Computed values

Formula & Symmetry & Case & Functional & Remark & Result \\
\hline
the gas-phase dissociative electron attachment e⁻ + SnH2(C2H4) → SnH(C2H4)⁻ + H & - & - & CCSD(T)//ωB97X-D3(BJ) & not checked against measurements & thermodynamic threshold energy at 0 K 1.21 eV \\
gaseous AlO2⁺ & - & singlet, rearranged, cation of: aluminium dioxide & ωB97X-D3(BJ) & a ground state's spin is unsure & harmonic wavenumber of normal mode 1 of 3 in order of increasing frequency 551 cm-1; harmonic wavenumber of normal mode 2 of 3 in order of increasing frequency 727 cm-1; harmonic wavenumber of normal mode 3 of 3 in order of increasing frequency 1203 cm-1 \\
AlN (aluminum nitride) & - & interstitial Na diffusion, path: the lowest for long-range travel within one plane, charge +1 & DFT-HSE06 & depends on the cell's size; not checked against measurements & lowest principal value of the elastic dipole difference, saddle point minus orientation-averaged ground state (positive = expansive) -0.8 eV; intermediate principal value of the saddle-point elastic dipole tensor relative to the orientation-averaged ground state (positive = expansive) -0.6 eV; largest principal value of the saddle-point elastic dipole tensor relative to the orientationally averaged ground-state dipole tensor (positive for lattice expansion) 16.0 eV \\
interstitial N at the coincidence interface of Al3Sc(111) with N-terminated WC-type TaN(0001) & - & solute coverage 1 atom per 0.87 nm², 1:4 coincidence cell, 0° rotation, TaN strained -1.6% and -1.6% & DFT-r2SCAN & this method missed its lab check; an idealized interface, with no sites tried inside the TaN; the conductor would break within itself first; the fracture surfaces are metastable & Rice-Wang ΔW$_{sep}$ per solute, solute retained on the cleaved TaN surface (< 0 embrittling) 1.66 eV; segregation-induced change in W$_{sep}$ per unit area (solute staying on the TaN fracture surface) 0.31 J/m² \\
ZrO$_2$ (zirconia) & P4$_2$/nmc, #137 & interstitial Co atom & DFT-HSE06 & a lower state may be missing; this method missed its lab check on levels & zero-phonon line for hole capture in charge state +1 3.35 eV; relaxation energy E$_{rel}$ (hole capture, initial charge +1) 0.94 eV; ⟨ħω⟩ (h⁺ capture, initial q = +1) 61 meV; Huang–Rhys factor S (lower bound, hole capture, q = +1) 15.4; classical activation barrier to radiationless hole capture at a centre of charge +1 1.53 eV; PL peak position for radiative hole capture by the +1 charge state 2.40 eV \\
Al/Sc-terminated Al$_3$Sc(111) with adsorbed OH & - & - & RPBE//rev-vdW-DF2 & the same calculation in rev-vdW-DF2 missed its lab check & formation energy (reference species: H$_2$O(g), H$_2$(g)) -1.02 eV \\
the aqueous cleavage of the Al-N bond of Al(OH)2(H2O)-NHAl(OH)2(H2O) (a cluster model of AlN) by H2PO4⁻ & - & 3 further explicit waters, etchant at 1 mol/L, a path on which the metal first binds the new group & r²SCAN-D4/SMD//B3LYP-D4 & this method missed its lab check; the change with temperature is unreliable; the metal has fewer neighbors than in many solids, so may react far more easily than its film; the metal may hold too few waters; ωB97M-V's barriers on metals are below measured ones; forms with a further bridge, which can be much lower, were left out & lg(k/s⁻¹) per bond from Eyring theory at 80 °C and c(etchant) = 1 mol/L 6.6; lg(k/s⁻¹) per bond from Eyring theory at 160 °C and c(etchant) = 1 mol/L 7.8 \\
anatase TiO$_2$ co-doped with 2 Ga and 2 Ta on Ti sites per 8 formula units & - & most stable ordering identified (C2/m), optimized at zero stress, undistorted anatase axes labeled so that a ≤ b & DFT-PBEsol & the same calculation in r2SCAN+rVV10 missed its lab check & polar soft-mode frequency ω$_{SM}$ along a 131 cm-1; frequency of the soft mode polarized along b 183 cm-1; wavenumber of the soft transverse optical phonon polarised along c 315 cm-1; relative contribution of the soft mode to the lattice dielectric constant along a 0.20; fraction of the b-axis ionic permittivity due to the soft mode 0.10; soft-mode dielectric strength normalised to the sum over all polar phonons (E ∥ c) 0.14 \\
H/Si$_{0.5}$Ge$_{0.5}$(100)-(2×1) with two H per dimer, one on each atom & - & surface Si atom (bonded to Si and Ge, and to 2 F of the adsorbate; level with the adsorbate-free surface's top heavy atom) beside reacted SF6 (split into F4S (with no bond to the surface) and 2 × F (on Si)), 0.82 nm⁻² coverage & r²SCAN+rVV10 & one random arrangement of the alloy; other products may be lower & interatomic distance between bonded Si atoms 2.34 angstrom; length of the Si–Ge bond 2.38 angstrom; shortest Si(surface)–F(adsorbate) bond length 1.60 angstrom; distance from Si to its farthest bonded F neighbour in the adsorbate 1.61 angstrom \\
gas-phase dissociation Pt(CO)2(SMe2) → Pt(CO)(SMe2) + CO & - & - & PBE0-D3(BJ)//ωB97X-D3(BJ) & not checked against measurements & energy required to break the bond at T = 0 K 1.05 eV \\
rutile TiO2 with 2 Sb for Ti and 2 N for O in 8 formula units & - & lowest arrangement found, stress-free, space group Cm, the ideal rutile cell's axes a ≤ b & DFT-PBEsol & not checked against measurements & a-axis lattice constant 4.636 angstrom; b lattice parameter 4.636 angstrom; cell length c 3.015 angstrom; V$_{cell}$/Z 32.40 Å^3; largest departure of a unit-cell angle from 90° 0.3 deg \\
Mo(321) with adsorbed CH$_3$C(O)O & - & - & rev-vdW-DF2 & - & Bader charge on the adsorbate (net) -0.67 e; work function change upon adsorption at one adsorbate per 1.11 nm² -0.54 eV; highest harmonic wavenumber of the adsorbate 3073 cm-1 \\
Si(111) with one H on each top Si atom & - & etch step (*Si)3SiF + HF(g) + HF(g) → (*Si)2SiF2 + *SiH + HF(g) (HF breaking the Si-Si back bond, with a second HF as the proton's relay), 1.15 nm^2 surface supercell & ωB97M-V//r²SCAN+rVV10 & not checked against measurements & pre-reaction coadsorption energy of both molecules, negative when bound -0.67 eV; energy change of reaction, separated reactants to products after desorption -0.65 eV; reaction energy from the separated reactants to the adsorbed products, before desorption -0.89 eV; desorption energy of the volatile product 0.23 eV \\
F_O in a-InGaZnO$_4$ (cooling rate 3 K/ps) & - & O site coordinated by one Ga (1.85 Å), one Zn (1.96 Å) and two In (2.16, 2.38 Å) in the pristine host, Fermi level at CBM, relative to ½F$_2$ and ½O$_2$ & HSE06 (relaxed in HSE06) & a learned potential made the glass; not checked against measurements; one site in one model & E$_{form}$, charge state +1 0.00 eV \\
amorphous In-Zn-O with In:Zn = 1:1 & - & In atom (bonded to 5 O; 2.73 Å from the defect) at an O vacancy holding two H (charge +2; as one H on metal and a hydroxyl; the missing O was bonded to 3 In and 1 Zn; nearest metals Zn at 1.9 Å, In at 2.2 Å, In at 2.2 Å, In at 2.7 Å and Zn at 3.3 Å) & HSE06 on r²SCAN geometries & such values missed their lab check, which had only other elements; a learned potential made the glass; the structure isn't a minimum in HSE06 & ¹¹⁵In quadrupolar coupling constant C_Q -275 MHz \\
polar orthorhombic (Pca21) ZrO2 with Mg on 3.12% of the cation sites and Nb on 6.25% of the cation sites & - & stress-free, one quasi-random Zr29Nb2MgO64 cell, single domain, axis 1 the long one and 3 along the polarization as counted from fluorite & DFT (LDA) & not checked against measurements & elastic modulus C11 391 GPa; elastic modulus C22 385 GPa; elastic modulus C33 367 GPa; elastic modulus C23 128 GPa; elastic modulus C13 122 GPa; elastic modulus C12 159 GPa \\
CaNi2As2 & I4/mmm & r2SCAN structure & r²SCAN + Boltzmann transport with a constant mean free path & this method missed its lab check & 295 K Hall concentration (unsigned, from the mean Hall coefficient) 6.24 ×10²² cm⁻³; Hall mobility μ$_H$ at 295 K per nanometer of mean free path 0.815 cm² V⁻¹ s⁻¹ \\
perovskite CaTiO3 with 1 Y for Ti and 1 interstitial H in 8 formula units & - & lowest arrangement found, stress-free, space group P1, pseudocubic axes a ≤ b ≤ c & DFT (LDA) & the same calculation in PBEsol on the r2SCAN+rVV10 structure missed its lab check & aa component of the electronic dielectric tensor 5.62; ε$_∞$ along b 5.51; optical dielectric constant along the c axis 5.51 \\
t-phase HfO$_2$ (space group P42/nmc) with 6.25 cation% Al and 6.25 cation% Ta & - & lattice-matched to the polar phase's (001) plane under -2% biaxial strain, own minimum-energy orientation, cation disorder from a single Hf$_{28}$Al$_2$Ta$_2$O$_{64}$ SQS & r²SCAN+rVV10 & not checked against measurements; the tetragonal cell is distorted, and is tetragonal only on average & short lattice constant of the pseudocubic cell 4.880 angstrom; pseudocubic lattice parameter b$_{pc}$, with a$_{pc}$ ≤ b$_{pc}$ ≤ c$_{pc}$ 5.129 angstrom; longest cell edge in the pseudocubic setting 5.252 angstrom \\
silicon oxycarbide (amorphous, 9 at% C, 0 at% H, model formula Si$_{42}$C$_{10}$O$_{64}$) & - & reaction Si-O + HCl → Si-Cl + H-O of one molecule with one Si-O bond, lowest value found among bonds of this type & PBE0-D3(BJ) on r²SCAN+rVV10 geometries & barely checked against measurements; the glass is a bond-switching model; probably about 0.2 eV too low, to judge by coupled cluster on molecules & barrier height ΔE‡ relative to the infinitely separated molecule and glass 0.13 eV \\
ZnO (zinc oxide) & - & interstitial H atom, charge state +1, free-carrier scattering neglected, defect concentration 1 × 10²⁰ cm⁻³, T = 300 K, RTA & HSE06 (partly with r²SCAN force constants) + T-matrix and Boltzmann transport & the same calculation in r2SCAN missed its lab check on dopants that give free carriers; the defect's scattering is probably a little low; rough, as an atom is too loosely held to be harmonic & phonon frequency at 50% thermal conductivity accumulation 2.3 THz; MFP below which phonons contribute 50% of the lattice thermal conductivity 83 nm \\
SiC (silicon carbide) & P6$_3$mc, #186 & (3,3) SF on the (0001) plane, 4H polytype, Zhdanov symbol read towards the Si-terminated face, fault-fault separation of 55 Å & TASK on r²SCAN geometries & not checked against measurements & theoretical bandgap narrowing 0.267 eV; ΔE$_v$ relative to the perfect crystal 0.017 eV; E$_{CBM}$ − E$_{CBM}$(perfect crystal) -0.250 eV \\
hydroxylated α-cristobalite SiO$_2$(101) (single silanols, 4.9 OH/nm²) & - & band of the O-H stretch of OH bonded to Si (3 modes per cell) at the reacting site after the step Hf-O-H* + ZrCl4 → Hf-O-ZrCl3* + HCl (earlier: HfCl4 binds at O-H and loses Cl as HCl, then H2O replaces the grafted group's Cl with OH, releasing HCl (three times)), supercell cross-section 1.6 nm² & r²SCAN+rVV10 & such values missed their lab check in r2SCAN+rVV10; the product may have lower forms & mean harmonic wavenumber weighted by IR intensity 3779 cm-1; anharmonic vibrational frequency in the Morse approximation 3589 cm-1; harmonic wavenumber ν̃ of the deuterated analogue (D instead of H) 2752 cm-1 \\
CH$_2$CCH$_2$* → CH$_2$CCH* + H* on Ir(111) & - & - & optB88-vdW//rev-vdW-DF2 & not checked against measurements & reaction energy with each species adsorbed separately -0.10 eV \\